Computed values

surface-fluorinated (1̄11)-oriented monoclinic HfO₂ (fluorine areal density 18.3 nm⁻²), C atom (bonded to 2 O and C) of intact adsorbed acetic acid, θ = 0.76 nm⁻²; PBEsol ΔSCF on r2SCAN+rVV10 geometries (remark: its lab check passed, but had no case like this; the surface is metastable, as it has a lower form; a bond of the surface opens; less sure, as electrons probably drifted into a level that the hole pulls down); C 1s XPS peak position on a binding-energy scale zeroed at the adsorbate-free surface's vacuum level and calibrated with one measured line: 296.12 eV
I_Rh defect 2.3 Å beneath the Al/Rh-terminated (110) surface of RhAl; rev-vdW-DF2 (remark: metastable, as a structure with a displaced host atom lies over 1 eV lower); vertical position of I above the clean surface's outermost atoms: -1.62 Å; off-site relaxation distance of iodine: 0.64 Å; I–Rh nearest-neighbour distance: 2.62 Å; I–Al nearest-neighbour distance: 2.78 Å; I Bader charge: -0.56 e; maximum atomic displacement d_max in the host: 0.74 Å
monoclinic (P21/c) Hf₀.₅Zr₀.₅O₂ with Y on 3.12% of cation sites and H on 1.56% of anion sites, relaxed lattice parameters and positions (zero stress), one Zr₁₆Hf₁₅YO₆₃H SQS, no configurational averaging; HSE06 (remark: not checked against measurements); one third of the trace of the optical dielectric tensor: 4.38
amorphous ternary oxide containing gallium and zinc in a mole ratio of 1 to 1, O atom (bonded to 1 Ga and 2 Zn; 3.28 Å from the defect) at an O vacancy (charge +2; the missing O was bonded to 1 Ga and 3 Zn; nearest metals Ga at 2.5 Å, Zn at 2.6 Å, Zn at 2.7 Å, Zn at 2.8 Å and Ga at 3.6 Å); r2SCAN (remark: not checked against measurements; a learned potential made the glass; includes a lasting rearrangement of the glass; without the cell's charged background, about 0.2 eV higher per unit of positive charge; with the core hole its sign may differ); initial-state O 1s core-level shift (CLS) from the mean O binding energy in the defect-free film: 0.50 eV; O 1s BE shift (initial state only, same atom, defective minus pristine): 0.39 eV
TaRuP (space group Pnma), after r2SCAN structural relaxation, unit cell with b < a < c; HSE06; ballistic-limit conductance per cross-sectional area, current crossing the (111) plane: 0.183 ×10¹⁵ S/m²
w-Al₀.₆₇Sc₀.₃₃N:Ga with Ga at 16.7% of cation sites, (0001) film with εxx = εyy = -1% in the film plane, one Al₂₄Sc₁₆Ga₈N₄₈ SQS supercell, all dipoles reversed together via the layered hexagonal structure; r2SCAN+rVV10 (remark: this method missed its lab check; real films switch at far lower fields); forward-switching intrinsic Ec, from the steepest gradient of the energy–polarization path: 27.5 MV/cm; theoretical intrinsic coercivity from the steepest slope of the polarization-reversal path, backward: 27.6 MV/cm
TiSi₂ (space group Fddd), self-supporting film (orientation (111), thickness 1.24 nm), a < b < c, 20 atomic layers thick, both surfaces Si-terminated, cut 0.28 Å above the next Si plane, T = 300 K, transport along [101̄]; r2SCAN (remark: not checked against measurements; partly reconstructed from the ideal cut); width-normalized ballistic conductance at ΔEF = -0.2 eV: 6.97 G₀/nm; width-normalized ballistic conductance at ΔEF = -0.1 eV: 6.52 G₀/nm; width-normalized ballistic conductance at ΔEF = +0.1 eV: 6.04 G₀/nm; width-normalized ballistic conductance at ΔEF = +0.2 eV: 5.44 G₀/nm
tetragonal (P42/nmc) ZrO₂ co-doped with Y on 12.5% and Ti on 6.25% of the cation sites, with compensating vacancies on 3.12% of the O sites, relaxed lattice parameters and positions (zero stress), one Zr₂₆Y₄Ti₂O₆₂ SQS, no configurational averaging; r2SCAN+rVV10 (remark: the tetragonal cell is distorted, and is tetragonal only on average; the cell is held, and may deform if free); effective polar optical phonon frequency: 255 1/cm
a-SiBCN (8 at.% H, Si₂₈B₂₄N₅₄C₈H₁₀ supercell), reaction B-C + H2O → B-OH + H-C of one molecule with one B-C bond, for cleavage of one typical 1.61 Å bond between the attacked B center with 2 N and 1 C ligands and a leaving C shared by 1 B and 3 Si at 102, 110 and 132 degrees to that bond; PBE0-D3(BJ) on r2SCAN+rVV10 geometries (remark: barely checked against measurements; the glass is a bond-switching model; other bonds change too; this glass's gap and easiest reactions may be those of defects; probably about 0.2 eV too low, to judge by coupled cluster on molecules; a higher saddle may lie on the way); ΔE‡ (relative to the separated gas molecule and glass): 0.96 eV; barrier to reaction from the molecule's energetically most favourable state beside the bond: 1.60 eV
GeH₄ adsorbed at the bare TiN(111) surface terminated by Ti atoms, coverage 1.08 per nm², reacted: split into GeH (on Ti) and 3 × H (on Ti), 3 Ge-H bonds opened; vdW-DF2; min. d(Ge–Ti), adsorbate Ge to surface Ti: 2.63 Å
a-InGaZnO₄ (low density, 4.75 g/cc), 96 O atoms, quenched sample no. 1, free of defects; r2SCAN (remark: not checked against measurements; a learned potential made the glass); O 1s XPS binding energy shift from the all-O average (initial-state approximation, mean of the 7 sites bonded to 2 Ga and 1 Zn): 0.06 eV; O 1s XPS binding energy shift from the all-O average (initial-state approximation, mean of the 7 sites bonded to 1 Ga and 2 Zn): -0.22 eV; O 1s XPS binding energy shift from the all-O average (initial-state approximation, mean of the 9 sites bonded to 2 In and 1 Ga): 0.04 eV; mean initial-state O 1s BE shift from the all-site mean for the 6 sites with 2 In, 1 Ga and 1 Zn nearest neighbours: 0.14 eV; O 1s XPS binding energy shift from the all-O average (initial-state approximation, mean of the 7 sites bonded to 2 In and 1 Zn): -0.42 eV; mean initial-state 1s binding energy of the 5 O atoms bound to 3 In minus that of all O atoms: -0.17 eV
a 5-layer stack of BN in Ab Bc Ab Ba Cb stacking, sites lettered from the bottom, anions in capitals; HSE06 on r2SCAN+rVV10 geometries (remark: not checked against measurements); calculated VBM–CBM gap: 5.49 eV
4H-SiC, lithium incorporated on the carbon sublattice (Li_C), 4H crystal with 1E20 cm-3 defects of charge +3, Li shifted off the k-type C site as in a vacancy-interstitial complex, carrier-phonon scattering omitted, orientation-averaged; PBEsol (partly with r2SCAN force constants) + T-matrix and Boltzmann transport (remark: the same calculation in r2SCAN missed its lab check on dopants that give free carriers; the defect's scattering is probably a little low; from a small supercell, whose images affect the defect strongly); phonon thermal conductivity at 200 K: 251 W m-1 K-1; phonon thermal conductivity at 400 K: 116 W m-1 K-1; phonon thermal conductivity at 600 K: 81.3 W m-1 K-1
the reaction CoCl2* + Si* → CoCl* + SiCl* on Co/Si-terminated CoSi(100); optB88-vdW//rev-vdW-DF2 (remark: the same calculation in rev-vdW-DF2 missed its lab check; the saddle is only one stage's, and another may be higher; the barrier may be too low, as DFT didn't follow the whole path; DFT didn't follow the whole path; the top lies below the separated reactants or products); activation energy relative to the separately adsorbed reactants: 0.08 eV
aqueous-phase ligand exchange between [Sn(HO₂)(OH)₃(H₂O)₂] and H₂O₂ yielding [Sn(HO₂)₂(OH)₂(H₂O)₂] + H₂O, ligand, in any protonation state: peroxide; ωB97M-V/C-PCM//B3LYP-D4 with no outer waters (remark: not checked against measurements, and ωB97M-V/SMD's mean absolute error on binding constants is 8.1 log units); log K at 25 °C: -1.6
amorphous SiO₂ with 4.1 OH per 100 Å² of surface, reaction Si(OH)(OtBu)3 → C12H27O4Si* + H* (by O-H scission, opening one of the surface's Si-O bonds; Si(OH)(OtBu)3 = tris(tert-butoxy)(hydroxy)silane), 1.45 nm² supercell; ωB97M-V//r2SCAN+rVV10 (remark: r2SCAN+rVV10 missed its lab check on barriers; one patch of a glass that a learned potential made; the slab has a lower form); activation barrier from the adsorbed state: 1.30 eV; saddle-point energy relative to the isolated reactants: -0.26 eV